{"compound": "a-SiO2 surface, OH coverage 4.1 nm⁻²", "system": "etch step (*O)2Si(OH)2 + HF(g) → (*O)SiF(OH)2 + *OH (HF breaking the Si-O back bond, with a neighbouring group of the surface as the proton's relay), initial first coordination shell of one Si: four O neighbors at 1.60, 1.63, 1.64, 1.64 Å, in-plane cell area 1.45 nm²", "method": "r2SCAN+rVV10", "remark": "this method missed its lab check on barriers; one patch of a glass that a learned potential made; one site of one small amorphous model; the surface is metastable, as it has a lower form", "activation energy from the adsorbed state [eV]": 2.07, "transition state energy with respect to the separated reactants [eV]": 1.38, "barrier height for the reverse reaction [eV]": 2.00}
{"compound": "amorphous AlOF", "system": "ligand transfer F* + SiCl4 → Cl* + SiFCl3, which hands Cl to a top Al atom (originally bonded to 4 F and 2 O), 1.39 nm² cell", "method": "r2SCAN+rVV10", "remark": "this method missed its lab check on barriers; a lower path may exist; one site of one small amorphous model; the starting site has a lower form", "activation energy from the adsorbed state [eV]": 1.20, "transition state energy with respect to the separated reactants [eV]": 0.68, "backward barrier from the adsorbed product state [eV]": 1.61, "overall barrier height with desorption, max(Ej − Ei) for state j after state i [eV]": 1.20}
{"compound": "bare rutile TiO2(110)", "system": "reaction HfCl4 → HfCl3* + Cl* (dissociative adsorption), 1.15 nm² cell", "method": "HSE06-D3(BJ)//r2SCAN+rVV10", "remark": "r2SCAN+rVV10 missed its lab check on barriers; sensitive to the slab's thickness", "activation energy from the adsorbed state [eV]": 0.36, "ETS relative to separated reactants [eV]": -2.16, "reverse activation barrier Ea(rev) [eV]": 0.02, "max(Ej − Ei) over all states i and later states j of the reaction path [eV]": 0.36}
{"compound": "SiBCN (amorphous, 8 at% H, model formula Si28B24N54C8H10)", "system": "reaction Si-N + H2 → Si-H + H-N of one molecule with one Si-N bond, bond with min. ETS among those tested", "method": "r2SCAN+rVV10", "remark": "barely checked against measurements; the glass is a bond-switching model; this glass's gap and easiest reactions may be those of defects; probably about 0.2 eV too low, to judge by coupled cluster on molecules; the molecule may have easier ways to react", "activation energy Ea from the lowest-energy pre-reaction state at the bond [eV]": 0.93}
{"compound": "bare Cu(111) slab", "system": "reaction imidazole → N2C3H3* + H* (by N-H scission), surface cell area 0.88 nm²", "method": "rev-vdW-DF2//r2SCAN+rVV10", "remark": "r2SCAN+rVV10 missed its lab check on barriers", "activation barrier from the adsorbed state [eV]": 1.40, "ETS relative to the separated reactants [eV]": 0.58}
{"compound": "otherwise clean GaAs(110)", "system": "reaction H* + H* → H2(g) (recombinative desorption) at two top atoms that surface each other across a trough (Ga-H and As-H), 1.35 nm² cell", "method": "ωB97M-V//r2SCAN+rVV10", "remark": "r2SCAN+rVV10 missed its lab check on barriers", "energy barrier [eV]": 1.02, "backward barrier from the adsorbed products [eV]": 1.32}
{"compound": "clean GaN(0001)-2×2 with Ga adatoms", "system": "reaction GeH4(g) → GeH3* + H* (dissociative adsorption; GeH3 goes to the Ga rest atom and H to the Ga adatom) at an adatom and the nearest rest atom (bare Ga and bare Ga), 1.05 nm² cell", "method": "RPBE//r2SCAN+rVV10", "remark": "r2SCAN+rVV10 missed its lab check on barriers", "activation energy from the adsorbed state [eV]": 0.63, "ETS relative to separated reactants [eV]": 0.75, "reverse activation barrier Ea(rev) [eV]": 1.59, "max(Ej − Ei) over all states i and later states j of the reaction path [eV]": 0.75}
{"compound": "Rh(111) at a terrace loading of 1.0 Br/nm²", "system": "etch step *RhBr2 + *Br → RhBr3(g) (the Rh is an adatom, and takes Br from the terrace), 0.99 nm² supercell", "method": "r2SCAN+rVV10", "remark": "not checked against measurements; a higher saddle may lie on the way; r2SCAN+rVV10's magnetism here may be an artefact", "reaction barrier [eV]": 0.38}
{"compound": "bare tetragonal SrTiO3(001), SrO-ended", "system": "etch step *OH + *OH → *O + H2O(g) (H2O forming from OH and a neighbouring OH; once the site has reacted with 2 HBr), 1.21 nm² cell", "method": "r2SCAN+rVV10", "remark": "not checked against measurements; a higher saddle may lie on the way; the initial surface may have a lower form; the saddle covers only a later part of the step", "reaction barrier [eV]": 0.40, "overall barrier height with desorption, max(Ej − Ei) for state j after state i [eV]": 1.52}
{"compound": "(2×1)-reconstructed Si(100) carrying one H on every dimer atom", "system": "etch step (*Si)2Si(OH)2 + H2O(g) + H2O(g) → (*Si)Si(OH)3 + *SiH + H2O(g) (H2O breaking the Si-Si back bond, with a second H2O as the proton's relay; once the site has reacted with 1 H2O), 1.18 nm² supercell", "method": "rev-vdW-DF2//r2SCAN+rVV10", "remark": "r2SCAN+rVV10 missed its lab check on barriers", "activation energy from the adsorbed state [eV]": 1.48, "transition state energy with respect to the separated reactants [eV]": 0.48, "backward barrier from the adsorbed product state [eV]": 1.46}
{"compound": "amorphous Si3N4 film surface with NH2 and NH site densities of 4.3 and 4.3 nm⁻², respectively", "system": "reaction N-[C4H8O]* + Hf(NEtMe)4 → N-Hf(NEtMe)3* + [C4H8O]NEtMe* (Hf(NEtMe)4 = tetrakis(ethylmethylamido)hafnium) at a full inhibitor layer of butanal (bound by butanal → C4H8O*; 0.9 per nm²), surface cell area 1.16 nm²", "method": "r2SCAN+rVV10", "remark": "not checked against measurements; an unconfirmed saddle; crowded by its periodic images; its edge-sharing tetrahedra may be unusually reactive; one patch of a glass that a learned potential made; the slab has a lower form", "activation barrier from the adsorbed state [eV]": 2.63}
{"compound": "clean Si(001)-2×1, strained by −1.5% in its plane", "system": "reaction Ga (second layer) + Si (top layer) → Ga (top layer) + Si (second layer) (direct exchange between the top two layers; the two bonded atoms swap places directly, with no adatom or vacancy to help), 2.29 nm² cell", "method": "r2SCAN+rVV10", "remark": "not checked against measurements", "barrier height with respect to an intermediate [eV]": 1.16, "reverse activation barrier Ea(rev) [eV]": 1.64}
{"compound": "Ge-terminated Si(001)-(2×1), clean apart from the reaction site, with Ge as the top atomic layer", "system": "reaction SiCl2* → SiCl* + Cl* (decomposition of an adsorbed fragment; the group's Cl moves to a surface Ge atom that is bonded to its site) bridging neighbouring atoms of two dimers in one row (Ge and Ge), 2.36 nm² supercell", "method": "RPBE//r2SCAN+rVV10", "remark": "r2SCAN+rVV10 missed its lab check on barriers; the reference surface relaxed to a lower form", "energy barrier [eV]": 0.65, "reverse activation barrier Ea(rev) [eV]": 0.46}
{"compound": "bare Mo(110)", "system": "reaction AlEt3 → C6H14Al* + H* (by C-H scission; AlEt3 = triethylaluminium), 1.12 nm² cell", "method": "r2SCAN+rVV10", "remark": "this method missed its lab check on barriers; a lower path may exist", "activation barrier from the adsorbed state [eV]": 0.43, "ETS relative to the separated reactants [eV]": -2.17}
{"compound": "bare Ru(0001) slab", "system": "reaction MoO2Cl2 → MoO2Cl* + Cl* at a full inhibitor layer of acetic acid (bound by AcOH → C2H3O2* + ½ H2; 7.6 per nm²), surface cell area 1.57 nm²", "method": "optB88-vdW//r2SCAN+rVV10", "remark": "not checked against measurements; the adsorbed precursor is ionized, so this holds only at about one per cell; the inhibitors move aside, over an unknown barrier", "activation barrier from the adsorbed state [eV]": 1.61}
{"compound": "non-crystalline Si2N2O", "system": "reaction Si-N + NH3 → Si-NH2 + H-N of one molecule with one Si-N bond, on average for 3 bonds taken as representative", "method": "r2SCAN on r2SCAN+rVV10 geometries", "remark": "barely checked against measurements; a learned potential made the glass; probably about 0.2 eV too low, to judge by coupled cluster on molecules; at some sites the attacked bond doesn't fully break; at some sites a higher saddle may lie on the way; at some sites it includes the molecule's move from another atom, where it may react more easily", "activation energy Ea from the lowest-energy pre-reaction state at the bond [eV]": 1.99}